Calculated properties

Compound & Space group & Case & Method & Remark & Result \\
\hline
ThCr2Si2-type SrPd2Sb2 & I4/mmm & r2SCAN structure & HSE06 + Boltzmann transport with a constant relaxation time & the same calculation in r2SCAN missed its lab check on Hall coefficients for a constant mean free path & 295 K ordinary Hall coeff. (low field, B along a, − for electrons, + for holes) 1.29 ×10⁻¹⁰ m³/C; ordinary weak-field Hall coefficient at 295 K with the field along the c axis (negative for electron-like carriers) -0.771 ×10⁻¹⁰ m³/C; direction-averaged ordinary low-field Hall coefficient RH at 295 K (negative for electrons) 0.606 ×10⁻¹⁰ m³/C \\
trinickel aluminide & Pm-3m & C interstitial defect (C_{i}), energetically preferred site, C with 6 neighboring Ni & r2SCAN & run without spin, though r2SCAN would give the crystal moments & Bader charge on C -0.84 e; C Bader volume 7.0 Å³ \\
a-InGaZnO (In:Ga:Zn = 4:1:1) & - & O atom (neighbours Zn at 1.94 Å (which has 5 O), In at 2.04 Å (6 O), In at 2.05 Å (5 O); 3.16 Å from the defect) at an O vacancy (charge 0; the missing O was bonded to 3 In and 1 Zn; nearest metals In at 1.9 Å, In at 2.0 Å, In at 2.4 Å, Zn at 2.7 Å and Ga at 3.6 Å), convolved with a 1 eV broadening function, energies calibrated on the observed peak of ZnO & r²SCAN with a full core hole & not checked against measurements; a learned potential made the glass; it may ionize in a larger cell & maximum cross-section σ_max of the 1st of 4 O K-edge absorption peaks 0.80 Mb; O K-edge absorption cross section at the 2nd of 4 peaks 0.75 Mb; O K-edge absorption cross section at the 3rd of 4 peaks 0.65 Mb; O K-edge NEXAFS peak height (absolute cross section, 4th of 4 peaks) 0.59 Mb \\
Ta(110)-supported In3 cluster & - & minimum-energy piled-up or vertical arrangement & r²SCAN+rVV10 & - & shortest intracluster In–In distance 2.81 angstrom; min. distance to a surface tantalum atom 2.75 angstrom; overall charge state of the cluster from Bader charge analysis -0.26 e; cluster net spin magnetic moment from Hirshfeld analysis 0.0 μB; metal–support adhesion energy of the whole cluster, with the free cluster held in its adsorbed shape (positive if bound) 5.92 eV \\
aqueous [Hg(C3H4N2)(OH)(H2O)]⁺ & - & T-shaped, singlet, ligand bound by 1 ring N, protonated at ring N; ligand, in any protonation state: imidazole & ωB97M-V/SMD//B3LYP-D4 with no outer waters & - & highest occupied molecular orbital (HOMO) energy -9.696 eV; LUMO eigenvalue (state may have diffuse character) 0.397 eV; solvation free energy (continuum model) -293.5 kJ/mol; molecular dipole moment referenced to the center of mass 11.69 D \\
fragmentation of adsorbed SiH3Cl into adsorbed SiH2Cl and one hydrogen adatom on the Si-terminated (111) face of C54 TiSi2 precovered with chlorine at an areal density of 10.3 atoms/nm² & - & 1.36 nm² surface supercell & optB88-vdW//rev-vdW-DF2 & not checked against measurements; the surface itself rearranges; the layer rearranges into a lower form than its reference; an adsorbed state may be short-lived; the layer has a lower arrangement that the search missed; may include a further rebuilding of the surface & reaction energy with each species adsorbed separately -0.13 eV \\
free pair of neutral rubidium and silver atoms & - & lowest-energy spin-unrestricted solution found & scalar-relativistic Hartree-Fock & unlike r2SCAN's & net number of unpaired electrons at 0.5 Å 4 \\
gas-phase dissociation c-C4H2F6⁺ (rearranged) → C4HF6⁺ (SMILES FC1(F)[CH]C(F)(F)C1(F)F) (rearranged) + H & - & parent molecule: 1,1,2,2,3,3-hexafluorocyclobutane & ωB97M-V//ωB97X-D3(BJ) & not checked against measurements & energy change on dissociation at 0 K 2.10 eV \\
Mo(110) surface with a 1/2 ML (2×1) oxygen overlayer in threefold sites & - & surface Mo atom (bonded to 2 O and 10 Mo, and to Ge of the adsorbate; 1.1 Å below the adsorbate-free surface's top heavy atom) beside reacted GeH4 (split into GeH3 (on Mo) and H (on Mo)), adsorption density 0.89 nm⁻² & r²SCAN on r²SCAN+rVV10 geometries & other products may be lower & ground-state q_Bader(Mo) 0.65 e; Bader charge on Mo in the core-hole state, including the charge of the hole 0.18 e \\
freestanding (011)-oriented Hf0.5Zr0.5O2 thin film 8 cation layers thick, cut from the ferroelectric orthorhombic Pca2_1 phase & - & polar axis c, Hf and Zr in alternate planes, at -1.5% biaxial strain, bare, faces named by its polarization as cut & r²SCAN+rVV10 & not checked against measurements & bulk stress σxx at the same strain (x along the 5.17 Å in-plane cell edge, tension positive) -6.62 GPa; in-plane stress σ orthogonal to the 5.17 Å cell vector (bulk reference at the same strain, + tensile, − compressive) -5.50 GPa; σ12 magnitude for bulk material strained to match the film (axis 1 along the 5.17 Å cell edge, axis 2 in-plane) 0.04 GPa \\
the reaction Ru(CH3)F4* + H* → RuF4* + CH4* on Al-terminated RuAl(100) & - & - & r²SCAN+rVV10//rev-vdW-DF2 & the same calculation in rev-vdW-DF2 missed its lab check; the saddle is only one stage's, and another may be higher; a much lower path may exist; DFT didn't follow the whole path & activation energy relative to the separately adsorbed reactants 1.28 eV \\
S segregant at the Ta-terminated Rh(111)/WC-type TaN(0001) coincidence interface & - & one impurity atom per 1.00 nm², near-coincidence match of 16:13 surface cells, in-plane rotation 13.9°, misfit accommodated by straining TaN 1.5% and 1.5% & r2SCAN & not checked against measurements; an idealized interface, with no sites tried inside the TaN; the host has moments that may be an artifact; the conductor would break within itself first & surface segregation energy, substitutional solute in bulk Rh to the TaN fracture surface, negative if bound -5.10 eV \\
wurtzite GaN & P63mc & Ge on Ga's site next to interstitial H, net spin 1 μB at charge +1 and 0 μB at charge 0, in a metastable form at charge +1 & DD-r²SCAN & one charge is never the lowest (negative U); the pair isn't bound at some charges & charge-state transition level (+1/0) referenced to the VBM 1.52 eV; charge-state transition level (+1/0) under the CBM 2.17 eV \\
zinc-blende InP & F-43m & Zr on In's site & r²SCAN+rVV10 & - & unpaired electron count at charge +1 0.0; unpaired electron count at charge 0 1 \\
amorphous ternary oxide containing indium and zinc in a mole ratio of 5 to 1 & - & O atom (of a hydroxyl; neighbours In at 2.17 Å (which has 6 O), In at 2.17 Å (5 O), In at 2.18 Å (5 O); H at 1.048 Å; 1.05 Å from the defect) at interstitial H (charge -1; as a hydroxyl; nearest metals In at 2.7 Å, In at 2.8 Å, In at 2.8 Å, In at 2.8 Å and In at 2.9 Å) & HSE06 on r²SCAN geometries & such values missed their lab check; a learned potential made the glass; metals trap two of the electrons, and in HSE06 such forms are almost never as stable as charge +1; includes a lasting rearrangement of the glass & oxygen-17 quadrupolar coupling C_Q -1.98 MHz; asymmetry parameter of the nuclear quadrupole interaction 0.43 \\
amorphous SiO2 with 4.1 OH per nm² & - & reaction [C11H19O2]* + MoCl5 → Cl* + [C11H19O2]MoCl4 at a full inhibitor layer of 2,2,6,6-tetramethyl-3,5-heptanedione (enol) (bound by Hthd + OH* → C11H19O2* + H2O; 1.4 per nm²), 1.45 nm² cell, gas at 10 Pa & transition-state theory on rev-vdW-DF2//r²SCAN+rVV10 & not checked against measurements; from a constrained structure, not a true saddle; one patch of a glass that a learned potential made; the final products' energy is unknown; the reference layer relaxed to a lower form; the slab has a lower form; with estimated vibrations & log10(r_net / s⁻¹) per site at 250 °C, competing reactions neglected -33.5; log10(r_net / s⁻¹) per site at 400 °C, competing reactions neglected -26.4; log10(r_net / s⁻¹) per site at 550 °C, competing reactions neglected -21.9 \\